Computed values

[PET-MAD-S 1.6 (machine-learned potential)] NbMoSi4 (Cmmm), (100) surface, 9.2 Å film: surface energy = 2.14 J m⁻²